First-principles data

PBEsol+SOC predicts that the (100) surface of UFe2Si2 (I4/mmm) (3.9 Å film) has a net magnetic moment of 0.00 μB/atom.
r2SCAN meta-GGA predicts that Au₃BaTl₃ (Pmmn, orthorhombic) has a formation energy of -0.38 eV/atom.
r2SCAN meta-GGA gives Hf substituting for Ca in SrCaAg3 (Cmcm) (1 in 6) a substitution energy of 1.63 eV.
DFT (PBEsol) gives Mg8Ta3NbO18 (P3) an energy of mixing from Mg4Ta2O9 and Mg4Nb2O9 in the P-3c1 structure of -0.148 meV/atom.
r2SCAN meta-GGA predicts that a neutral La vacancy (next to 9 Te) in BiLa₄Te₇ (P-4m2, tetragonal) (24 atoms per supercell, pure elements as reference) has a formation energy of 6.13 eV.
r2SCAN meta-GGA gives a neutral N interstitial in MgHfPtZn (F-43m) (32-atom cell) a density of states within about 0.4 eV of the Fermi level of 0.331 states/eV per atom.
r2SCAN+D3(BJ)-ATM predicts that a neutral Cs-on-Rb antisite (site 1 of 3) in Cd₂CsRb₃Sn₂ (Pm, monoclinic) (32 atoms per supercell, pure elements as reference) has a formation energy of -0.01 eV.
r2SCAN meta-GGA gives a neutral Ta vacancy in Mo₂TaW₅ (Pbam, orthorhombic) (supercell size: 32 atoms) a density of states within about 0.4 eV of the Fermi level of 0.541 states/eV per atom.
DFT (PBEsol) predicts that HfS₈Ti₃ (R-3m, rhombohedral) has a shear modulus (Hill average) of 32.07 GPa, a Young's modulus (Hill average) of 79.63 GPa, a highest zone-centre vibration of the computed cell of 371.8 cm⁻¹, a Poisson's ratio (Hill average) of 0.241, a longitudinal speed of sound in a polycrystal of 4.783 km/s and a transverse speed of sound in a polycrystal of 2.792 km/s.
r2SCAN meta-GGA predicts that the (110) surface of Hf5NbFe4 (P4/mmm) (6.6 Å film) has a calculated band gap of 0.00 eV.
optB86b-vdW predicts that a Bi-for-Te substitution (next to 2 Cd and 2 Hg) in Cd₄HgS₃Te₂ (Cm, monoclinic) (site fraction 1/6) (remark: doubtful: it includes the strain energy of another functional's geometry) has a substitution energy of 1.28 eV.
DFT-LDA predicts that Mo₃S₂Se₆Ti (P3m1, trigonal) has a density of states within about 0.4 eV of the Fermi level of 0.174 states/eV per atom.
r2SCAN meta-GGA gives Al₃HfZn₃ (R-3m, rhombohedral) a bulk modulus of 89 GPa.
HSE06 hybrid DFT gives a neutral O vacancy (site 3 of 4) in KB2TaO6 (Pmn21) (40-atom cell) a calculated widest gap near the Fermi level of 3.336 eV and a calculated gap between filled and empty levels of 3.336 eV.
r2SCAN meta-GGA predicts that YFeC (P42/mmc) has a density of states within about 0.4 eV of the Fermi level of 0.638 states/eV per atom, a spin polarisation near the Fermi level of -44.40 % and a largest spin moment on one atom of 1.906 μB.
optB88-vdW gives a C-for-N substitution in Ga₂NTi₃ (P4₁32, cubic) (site fraction 1/4) a density of states within about 0.4 eV of the Fermi level of 0.759 states/eV per atom.
DFT-LDA predicts that AlGa₃P₄ (I2₁2₁2₁, orthorhombic) has a calculated widest gap near the Fermi level of 1.463 eV and a calculated gap between filled and empty levels of 1.463 eV.
r2SCAN+D3(BJ)-ATM predicts that I substituting for Te (site 1 of 4) in Cd10SSe5Te4 (P1) (1 in 8) has a calculated widest gap near the Fermi level of 0.704 eV and a calculated gap between filled and empty levels of 0.000 eV.
r2SCAN meta-GGA gives Ca₂PSbSr (P4mm, tetragonal) an elastic constant C44 of 12.20 GPa, a Poisson's ratio (Hill average) of 0.262, a longitudinal speed of sound in a polycrystal of 4.121 km/s, a transverse speed of sound in a polycrystal of 2.340 km/s and an elastic Debye temperature of 236.6 K.
DFT (PBEsol) predicts that a neutral Sc vacancy in Mg2ScVO6 (R3) (40-atom cell) has a net spin moment of the cell of 3.001 μB and a largest spin moment on one atom of 0.488 μB.
HSE06 hybrid DFT predicts that the (10-10) AgAlLa₄Zn₂ surface (R-3m, rhombohedral) (t_film = 6.1 Å) has a work function of 3.02 eV.
r2SCAN meta-GGA predicts that Pd₅Yb (P6/mmm, hexagonal) (remark: 4f levels left out) has a calculated band gap of 0.00 eV.
HSE06 hybrid DFT gives the (110) F₆NaRb₂Rh surface (Fm-3m, cubic) (t_film = 12.0 Å) a calculated smallest direct gap of 3.987 eV.
r2SCAN meta-GGA gives a Sb-for-Ru substitution (site 2 of 2) in 6H-barium ruthenate (P6₃/mmc, hexagonal) (site fraction 1/6) a lattice constant a of 5.753 Å, a lattice constant c of 14.13 Å, a mean distance from the doped site to its 6 nearest neighbours of 1.989 Å and a change in volume per atom of 2.289 %.
r2SCAN meta-GGA gives the (101) Ruddlesden-Popper Fe₂O₆Sr₃ surface (I4/mmm, tetragonal) (t_film = 7.5 Å) (remark: not the ground state) a net magnetic moment of 0.91 μB/atom.
SCAN+rVV10 predicts that a sheet of MgO₆Si₂Sn (remark: doubtful) has an ionization energy of 4.87 eV.
HSE06 hybrid DFT gives Na3BaSr2AsSb2 (Amm2) a volume of 31.6 Å³/atom.
HSE06 hybrid DFT gives chalcopyrite AgInS2 (I-42d) a calculated widest gap near the Fermi level of 1.469 eV and a calculated gap between filled and empty levels of 1.469 eV. As measured, AgInS2 (I-42d) has a band gap of 1.9 eV (chalcopyrite).
DFT (PBEsol) predicts that an Ir-for-Rh substitution in InRhSrZn (R3m, rhombohedral) (site fraction 1/8) has a substitution energy of 0.33 eV.
HSE12s predicts that NiRuSn₂Ta₂ (I-42d, tetragonal) has a volume of 18.4 Å³/atom.
r2SCAN meta-GGA gives a Se-for-Si substitution (11-fold site) in Al₂Fe₃Si₃ (P-1, triclinic) (site fraction 1/12) a substitution energy of 2.31 eV.
r2SCAN meta-GGA predicts that the (110) Hf₄Pd surface (I4/mmm, tetragonal) (t_film = 4.5 Å) has a calculated band gap of 0.00 eV.